{"formula": "TaFePt2", "sg": "I4/mmm, tetragonal", "xc": "hybrid DFT (HSE06)", "density of states within about 0.2 eV of the Fermi level [states/eV per atom]": 0.279, "spin polarisation near the Fermi level [%]": -48.92, "largest spin moment on one atom [μB]": 3.187}
{"formula": "Au2SbTe", "sg": "R-3m", "case": "(11-20) surface, 6.1 Å film", "xc": "hybrid DFT (HSE06)", "calculated band gap [eV]": 0.00}
{"formula": "BaIrAlO6", "sg": "P312, trigonal", "case": "(11-20)-oriented surface, d_slab = 7.6 Å", "xc": "r²SCAN+D3(BJ)", "calculated smallest direct gap [eV]": 0.186}
{"formula": "Sr4ZnIn", "sg": "P4/mmm", "case": "(110) surface, 11.2 Å film", "xc": "SOGGA", "density of states within about 0.2 eV of the Fermi level [states/eV per atom]": 0.885}